At the revPBE+D3 level, a 2D form of CaCdCl4 shows an electron affinity (EA) of 3.98 eV.
At the DFT (PBEsol) level, Al4InN5 (Immm) shows a directionally averaged hole effective mass (harmonic mean) of 1.570 m0.
At the SevenNet-0+D3(BJ) (machine-learned potential) level, KLaZr2O6 (P4/mmm) shows a Hill-averaged shear modulus G_H of 78.70 GPa, an aggregate Young's modulus Y (VRH) of 203.5 GPa, an elastic constant C11 of 292.6 GPa, an elastic constant C12 of 76.45 GPa, an elastic constant C13 of 102.7 GPa and an elastic constant C33 of 331.6 GPa.
According to rSCAN, rhombohedral CrTaC2 (R-3m) has a magnetic moment of 0.58 μB per atom.
According to TPSS, tetragonal Ta4NbC5 (I4/mmm) (at p = 2 GPa) has a calculated energy gap of 0.00 eV.
According to DFT (PBEsol), Ge3Si (P3m1) (+1.5% biaxial strain in the (0001) plane) has a lowest zone-center optical phonon frequency (negative if imaginary) of 49.53 cm⁻¹.
According to revTPSS, tetragonal CdZnTe2 (P-4m2) ((001)-plane biaxial strain: -1%) has a cell volume per atom of 31.1 Å³/atom.
According to PET-MAD-S 1.6 (machine-learned potential), a 2D form of C (carbon) (uniaxial strain of -3% parallel to the shortest primitive vector) has an elastic strain energy of 22.76 meV/atom and an in-plane uniaxial stress (+ tensile, − compressive) of -9.570 N/m.